First-principles data

the gas-phase reaction Ir(EtCp)(cod) + H2O → Ir(OH)(cod) + EtCpH (cod: 1,5-cyclooctadiene) was studied in PBE0-D3(BJ) (remark: not checked against measurements; the saddle lies below the separated products; the barrier from the reactants' complex may be much higher), where its ΔH‡ (298 K), one step, relative to separated reactants equals 115.3 kJ mol⁻¹ and its entropic term ΔS‡ of the one-step barrier at 298 K and 1 bar, measured from separated reactants equals -156 J/(mol K).

Within LC-ωPBE-D3(BJ)/SMD//B3LYP-D4, Si-O bond breaking by HF in the water-solvated Si(CH$_3$)(OH)$_2$-OSiH$_3$ cluster model of a low-permittivity organosilicate (with 3 extra explicit water molecules and 1 M etchant, via an associative route) (remark: this method missed its lab check; the change with temperature is unreliable) is found to have a log10 of the Eyring rate constant per bond (s⁻¹) at 80 °C and 1 M etchant of 0.0.

Within r2SCAN+rVV10, O at the coincidence interface of Rh(111) with two sheets of graphene (one solute atom per 0.81 nm², matched at 13:16 surface cells, rotated by 13.9°, graphene strained by -1.6% and -1.6%) (remark: not checked against measurements; an idealized interface, with no sites tried inside the graphene; the host has moments that may be an artifact) is found to have an energy to move a solute from an interstitial site in bulk Rh to the Rh fracture surface (negative if bound) of -3.33 eV.

Within transition-state theory on r2SCAN+rVV10, the reaction [CH3O3S]* + HfCp(NMe2)3 → NMe2* + [CH3O3S]Hf(C5H5)(NMe2)2* (HfCp(NMe2)3 = (cyclopentadienyl)tris(dimethylamido)hafnium) at a full inhibitor layer of methanesulfonic acid (bound by MeSO3H → CH3SO3* + ½ H2; 6.1 per nm²), less one molecule per cell, on bare W(110) (1.48 nm² cell, gas at 10 Pa) (remark: not checked against measurements; a lower path may exist; from a constrained structure, not a true saddle; the final products' energy is unknown; with estimated vibrations) is found to have a common logarithm of the net per-site reaction rate in s⁻¹ at 150 °C, competition from other reactions ignored of -64.3, a common logarithm of the net per-site reaction rate in s⁻¹ at 250 °C, competition from other reactions ignored of -53.4 and a common logarithm of the net per-site reaction rate in s⁻¹ at 350 °C, competition from other reactions ignored of -45.9.